Calculated properties

Within HSE06, on the structure from r2SCAN+U, of the electrons alone, at long wavelengths, Na6Fe3(PO4)4 in I-43d is found to have a refractive index of 1.560 and a birefringence of 0.000.

Na2CuTiO4 in P-1 was studied in r2SCAN+U, where its bulk modulus equals 113 GPa.

Within r2SCAN+rVV10, LiZnTiWO6 in R3 is found to have a formation energy of -2.47 eV per atom.

Within PBEsol, Sc2SeS in R3m is found to have a magnetic moment of 0.00 μB per atom.